Calculated properties

| crystal | space group | method | result |
|---|---|---|---|
| YSb2 | C2/m | r2SCAN+rVV10 | Y 4d electron count per atom (filled states) 2.1; barycentre of the filled part of the Y 4d band referenced to the Fermi energy -2.44 eV; Sb 5s electron count per atom (filled states) 1.6; barycentre of the filled part of the Sb 5s band referenced to the Fermi energy -9.21 eV; Sb 5p electron count per atom (filled states) 3.5; barycentre of the filled part of the Sb 5p band referenced to the Fermi energy -2.62 eV |
| Ca6AgZn5 | Cmmm | r2SCAN | average Bader volume of Ca 15.4 Å³; average Bader volume of Ag 35.6 Å³; average Bader volume of Zn 33.2 Å³ |
| Rb2CaNpTe4 | P2/m | r2SCAN+rVV10 | conduction-band effective mass along b 2.0 m_e; me* at 3° from a 23 m_e |
| Pd5Cu2Bi | I4/mmm | r2SCAN | intraband plasma frequency 4.19 eV; root-mean-square Fermi velocity 4.31 ×10⁵ m/s; interconnect figure of merit ρλ 13.1 ×10⁻¹⁶ Ω m²; ħω_p,min 4.05 eV; max. plasma freq. 4.47 eV; resistivity–mean free path product along the best axis 11.7 ×10⁻¹⁶ Ω m² |
| RbLuZnSe3 | Cmcm | r2SCAN+rVV10 | volume 27.1 Å³ per atom |
| SrZn2Br6 | C2/c | r2SCAN+rVV10 | E above hull 47 meV/atom; atomization energy per atom 3.01 eV/atom; density ρ 4.06 g/cm^3 |
| Y2CI2 | P-3m1 | r2SCAN+rVV10 | bulk modulus divided by modulus of rigidity 1.68; compressional wave velocity 3.56 km s⁻¹; shear-wave speed cs 2.05 km s⁻¹; average elastic wave velocity vm 2.28 km s⁻¹; Debye temperature 226 K; minimal lattice thermal conductivity (k_min) 0.47 W/(m·K) |
| K2BaHgBi2 | Pmc21 | r2SCAN+rVV10 | nearest-neighbour Hg–Bi distance 3.05 Å; nearest-neighbour K–Bi distance 3.41 Å; nearest-neighbour Ba–Bi distance 3.55 Å |
| moskvinite-(Y) (KNa2YSi6O15) | - | r2SCAN | formation energy per atom -3.00 eV/atom |
| Zr2Pt9Bi | P4/mmm | r2SCAN | avg. Im ε_inter for λ from 800 to 2500 nm 28 |
| cubic perovskite BaRuO3 | - | r2SCAN | volume-normalised absorption cross-section of a small spherical particle in water over 400–700 nm 9.6 μm²/μm³; volume-normalised absorption cross-section of a small spherical particle in water over 700–1350 nm 29 μm²/μm³ |
| In5S5Br | Pmn2_1 | r2SCAN | formation energy per atom -0.75 eV/atom |